Computed values

ωB97X-D3(BJ) gives the pre-reactive complex for the protonolysis reaction ScBr₃ + N₂H₄ → Sc(NH₂NH)Br₂ + HBr in the gas phase (singlet) a hydrogen–bromine distance for the bond that the reaction forms of 3.14 Å and a Mayer bond order of the new H–Br bond made by the reaction of 0.00.